[DFT (LDA)] K₂PdC₂ [P3̄m1], (112̄0) surface plane, 7.8 Å slab: conduction band minimum below the vacuum level = 2.23 eV
[HSE06@PBE] ordered Cd₀.₇₅Zn₀.₂₅Se [Cm], (010) surface plane, 4.2 Å slab: conduction band minimum below the vacuum level = 3.41 eV
[HSE06@PBE] ordered In₀.₅Ga₀.₅Te [P6₃mc], nanosheet, 3-layer-thick film (remark: doubtful): conduction band minimum below the vacuum level = 3.89 eV
[PW91] BiIn₂SbTe₆, nanosheet (remark: doubtful): conduction band minimum below the vacuum level = 5.14 eV
[DFT-PBEsol] ordered AlP₀.₂As₀.₈ [I4̄m2], (100) surface plane, 4.0 Å slab: conduction band minimum below the vacuum level = 3.77 eV
[PBE+D3(BJ)] LaYGeI₂ [R3m], nanosheet, 1L (remark: doubtful): conduction band minimum below the vacuum level = 4.53 eV
[DFT-PBEsol] GeO2, (101) film, about 7 Å thick: conduction band minimum below the vacuum level = 5.07 eV
[DFT-HSE06] ordered ZnS₀.₅Te₀.₅ [P3m1], (112̄0) surface plane, 6.1 Å slab: conduction band minimum below the vacuum level = 3.12 eV